Simulation summary

According to r2SCAN+rVV10, La$_{4}$Bi$_{2}$AsS (No. 74) has an average net Bader charge per La atom of 1.59 e, an average net Bader charge per Bi atom of -1.54 e, an average net Bader charge per As atom of -1.77 e and an average net Bader charge per S atom of -1.49 e. According to r²SCAN, CaYIn$_{2}$ (No. 225) has an average net Bader charge per Ca atom of 1.30 e, an average net Bader charge per Y atom of 1.45 e and an average net Bader charge per In atom of -1.38 e.